Simulation summary

compound; system; functional; remark; NQCC C_Q for Ga-71 [MHz]
amorphous InGaZnO4; "Ga atom (bonded to 5 O; to 6 O without the defect; 2.34 Å from the defect) at an O vacancy (charge +2; the missing O was bonded to 2 In and 2 Ga; nearest metals Ga at 2.2 Å, In at 2.3 Å, Ga at 2.3 Å, In at 2.7 Å and Zn at 3.0 Å)"; HSE06 on r2SCAN geometries; "such values missed their lab check; a learned potential made the glass; includes a lasting rearrangement of the glass"; 18.4